[r2SCAN+rVV10] Be3 Cd2 S1 Se4 (1 0 -2) surface (space group P21): surface energy = 0.55 J/m²
[r²SCAN] Ba4 O6 Pt1 (11-20) surface (space group R-3c): surface energy = 0.70 J/m²
[r2SCAN+rVV10] Hg5 K16 Te8 (0 0 1) surface (space group P4/mmm) (remark: may be polar): surface energy = 0.83 J/m²
[r²SCAN] Nb1 Ni1 O4 (1 1 0) surface (space group C2/m): surface energy = 1.04 J/m²
[r²SCAN] Al1 N2 Ta1 (10-10) surface (space group P63mc): surface energy = 2.25 J/m²
[r²SCAN] ScHfSn (space group P4/nmm), (001) surface: surface energy = 0.79 J/m²
[r²SCAN] Ba3 Pd2 (0 1 0) surface (space group Pnnm): surface energy = 0.34 J/m²
[r2SCAN+rVV10] As1 Hg1 In1 Se1 (11-20) surface (space group R3m): surface energy = 0.48 J/m²
[r²SCAN] B4 Ta1 W3 (1 1 0) surface (space group Pmm2): surface energy = 2.62 J/m²
[r²SCAN] Bi1 P7 (1 0 0) surface (space group P213): surface energy = 0.18 J/m²
[r²SCAN] Er4 Mg3 Si2 (1 0 0) surface (space group P2/m): surface energy = 1.10 J/m²
[r²SCAN] Be1 N2 W1 (01-15) surface (space group R3m) (remark: may be polar): surface energy = 2.92 J/m²
[r2SCAN+rVV10] O3 Pt1 Sr2 (1 4 1) surface (space group Imm2) (remark: may be polar): surface energy = 1.20 J/m²
[r²SCAN] SrRuIn4 (space group Pmma), (001) surface: surface energy = 0.74 J/m²
[r2SCAN+rVV10] YB3O6 (space group P-1), (110) surface: surface energy = 0.76 J/m²
[r2SCAN+rVV10] S5 Se1 W3 (0 0 1) surface (space group Cc): surface energy = 0.19 J/m²